Simulation summary

According to r²SCAN on r²SCAN+rVV10 geometries, a surface Ru atom (bonded to H and 9 Ru, and to C of the adsorbate; level with the adsorbate-free surface's top heavy atom) beside reacted thiophene (rearranged) on bare Ru(0001) surface (coverage 0.99 per nm²) (remark: other products may be lower) has a Bader charge on Ru in the ground state of 0.06 e and a Bader atomic charge q(Ru) in the core-hole final state, hole charge counted of -0.22 e.